{"formula": "hexagonal 2H-MoSe₂ (P63/mmc) with Se sites 2.08% occupied by Ge (6.7×10²⁰ dopants/cm³)", "case": "bulk layered material, ordered neutral dopants, lattice constants fixed at pristine r2SCAN+rVV10 values, SOC neglected", "xc": "r2SCAN on r2SCAN+rVV10 geometries", "remark": "not checked against measurements; the valence band edge is ill-defined", "calculated centroid of the Ge p-derived gap state above the VBM [eV]": 0.44, "calculated Ge-p impurity band bottom relative to E_V [eV]": 0.38, "calculated Ge p gap-level top, E − E_V [eV]": 0.56, "occupation of the in-gap Ge p state [%]": 0.0, "percentage of the Ge p defect level within the gap projected onto Ge [%]": 27}